Computed values

formula & space group & case & functional & remark & result \\
\hline
ordered Hf0.25Ti0.75 & P63/mmc, hexagonal & - & DFT-r2SCAN & - & unscreened intraband plasma energy 3.64 eV; ħω of the lowest plasmon 9.53 eV; absorptance averaged over the solar spectrum in the opaque limit 40 %; luminous transmittance of a 10 nm thick film 16 %; width of the hyperbolic frequency range 0.00 eV; average interband contribution to Im(ε) in the 800–2500 nm range 39 \\
Ba3In2OsO9 & Immm, orthorhombic & - & DFT-r2SCAN & - & ħω_p 0.67 eV; vF,rms 0.87 ×10⁵ m/s; ρ0λ product 103 ×10⁻¹⁶ Ω m²; minimum plasma energy ħω_p 0.28 eV; maximum plasma energy ħω_p 0.81 eV; best-axis ρλ 70.1 ×10⁻¹⁶ Ω m² \\
EuB2S4 & P21/c, monoclinic & 151Eu Mössbauer parameters & DFT-r2SCAN & - & Eu Mössbauer shift δ (w.r.t. EuF3) -13.4 mm/s; Eu Mössbauer quadrupole coupling constant e²qQ -8.33 mm/s; Vzz at the Eu nucleus -6.63 ×10²¹ V/m²; quadrupole asymmetry parameter for europium 0.34 \\
Nb2Co3Ge & P63/mmc, hexagonal & - & DFT-r2SCAN & - & G 95.2 GPa; E-modulus 246 GPa; Poisson ratio 0.29; mass per unit volume 8.82 g/cm3; B 197 GPa; universal anisotropy 0.09 \\
La2Pd3PtGa4 & P-4m2 & - & DFT-r2SCAN & - & La 5d orbital occupancy per atom 2.0; centre of gravity of the occupied La 5d states with respect to the Fermi energy -2.53 eV; La 4f orbital occupancy per atom 0.2; centre of gravity of the occupied La 4f states with respect to the Fermi energy -1.90 eV; Pd 4d orbital occupancy per atom 9.2; centre of gravity of the occupied Pd 4d states with respect to the Fermi energy -3.47 eV \\
Sc2SbTe & R-3m & - & r2SCAN+rVV10 & - & DOS at the Fermi level 0.52 per eV per atom \\
Hg3ZrO2F6 & P-3m1, trigonal & - & r2SCAN+rVV10 & - & formation energy per atom -2.28 eV atom⁻¹ \\
NbFePd4 & Cmmm, orthorhombic & - & DFT-r2SCAN & - & G 68.2 GPa; E-modulus 182 GPa; Poisson ratio 0.33; mass per unit volume 10.7 g/cm3; B 180 GPa; universal anisotropy 0.97 \\
Te & Pm-3m & - & r2SCAN+rVV10 & - & ratio of absorption cross-section to particle volume for a small sphere suspended in water at wavelengths of 400 to 700 nm 1.5 μm²/μm³; ratio of absorption cross-section to particle volume for a small sphere suspended in water at wavelengths of 700 to 1350 nm 0.24 μm²/μm³ \\
La5IrS4 & I4/m & - & r2SCAN+rVV10 & - & wavelength at the reflectance minimum 550 nm; reflectance R(λ_dip) 17 % \\
Sr4SbAsI2 & P2/m & - & DFT-HSE06 & - & calculated energy band gap 1.71 eV \\
CrCo2InC & P4/mmm, tetragonal & - & DFT-r2SCAN & - & Vzz at the C nucleus -1.35 ×10²¹ V/m²; quadrupole asymmetry parameter for carbon 0.00 \\
Y12Co6Te & Im-3, cubic & - & DFT-r2SCAN & - & Vzz at the Y nucleus -6.74 ×10²¹ V/m²; quadrupole asymmetry parameter for yttrium 0.62; Vzz at the Co nucleus -5.89 ×10²¹ V/m²; quadrupole asymmetry parameter for cobalt 0.93; modulus of the cobalt nuclear quadrupole coupling e²Qq/h 59.9 MHz; highest-frequency Co NQR line 11.6 MHz \\
Cs3Rb2US6 & C2/m & - & DFT-HSE06 & - & calculated minimum vertical gap between the valence and conduction bands 0.24 eV \\
L12 TiCo3 & Pm-3m, cubic & - & r2SCAN with spin–orbit coupling & - & m_orb(Ti) for M ∥ a -0.013 μ_B; m_orb(Co) for M ∥ a 0.056 μ_B \\
V3NiIr2 & Cmmm, orthorhombic & - & DFT-r2SCAN & - & V-3d N(EF) per eV per V atom 1.15; Ni-3d N(EF) per eV per Ni atom 0.41; Ir-5d N(EF) per eV per Ir atom 0.35 \\
Rb2Cd2PoO6 & C2/m, monoclinic & - & DFT-r2SCAN & - & volume per atom 17.4 Å3/atom \\
SrNi2 & C2/m, monoclinic & - & DFT-r2SCAN & - & volume per atom 19.3 Å3/atom \\
Y2Co3Ge & P63/mmc, hexagonal & - & DFT-r2SCAN & - & saturation magnetisation μ_0M_s 0.42 T; spin polarization at the Fermi level -6 % \\
Li4Fe5Sb3O16 & Cm, monoclinic & - & r2SCAN+U & - & net magnetization 0.18 μB/atom \\
Pd3SbP & P21/c, monoclinic & - & DFT-r2SCAN & - & mean atoms-in-molecules (AIM) charge on Pd -0.13 e; mean atoms-in-molecules (AIM) charge on Sb 0.41 e; mean atoms-in-molecules (AIM) charge on P -0.02 e \\
Ag3TcI2F6 & P-1, triclinic & - & DFT-r2SCAN & - & volume per atom 19.5 Å3/atom \\
BaMnSnF6 & P3 & 119Sn Mössbauer spectrum & DFT-r2SCAN & - & tin isomer shift referenced to SnO2 or CaSnO3 3.95 mm/s; tin quadrupole splitting Δ 1.21 mm/s; Vzz at the Sn nucleus -14.7 ×10²¹ V/m²; quadrupole asymmetry parameter for tin 0.00 \\
TiPdP & Pnma, orthorhombic & - & DFT-r2SCAN & - & bulk modulus B0 171 GPa \\
HfNiPd6 & P4/mmm, tetragonal & - & DFT-r2SCAN & - & net magnetization 0.00 μB/atom \\
La3Co2Sn3 & C2/m, monoclinic & - & DFT-r2SCAN & - & average atomic basin volume of lanthanum from Bader analysis 23.8 Å3; average atomic basin volume of cobalt from Bader analysis 17.1 Å3; average atomic basin volume of tin from Bader analysis 30.9 Å3 \\
CaMg14ZnO16 & P4/mmm, tetragonal & - & DFT-r2SCAN & - & G 123 GPa; E-modulus 295 GPa; Poisson ratio 0.20; mass per unit volume 3.77 g/cm3; B 162 GPa; universal anisotropy 0.14 \\
CuNiCr2O8 & C2/m, monoclinic & - & r2SCAN+U & - & net magnetization 0.00 μB/atom \\
Pd3Sb2Se2 & C2/m, monoclinic & - & DFT-r2SCAN & - & Vzz at the Se nucleus 3.35 ×10²¹ V/m²; quadrupole asymmetry parameter for selenium 0.73 \\
NiRhO4 & P2/m, monoclinic & - & r2SCAN+U & - & ħω_p 3.06 eV; vF,rms 2.80 ×10⁵ m/s; ρ0λ product 16.2 ×10⁻¹⁶ Ω m²; minimum plasma energy ħω_p 2.26 eV; maximum plasma energy ħω_p 3.43 eV; best-axis ρλ 13.4 ×10⁻¹⁶ Ω m² \\
melilite-type Dy2Be2GeO7 & - & - & r2SCAN shifted to the HSE06 gap & 4f levels left out & direct absorption onset at α = 1 μm⁻¹ 6.36 eV; calculated onset–gap separation (E_onset − E_gap) 0.01 eV; direct absorption onset at α = 10 μm⁻¹ 7.17 eV; direct optical absorption coefficient α at λ = 589 nm 0.00 per μm; ideal solar conversion efficiency of a 0.5 micron thick PV cell without phonon-assisted absorption 0.0 % \\
ZnBi & P63/mmc, hexagonal & - & r2SCAN+rVV10 & - & average atomic basin volume of zinc from Bader analysis 16.6 Å3; average atomic basin volume of bismuth from Bader analysis 31.4 Å3 \\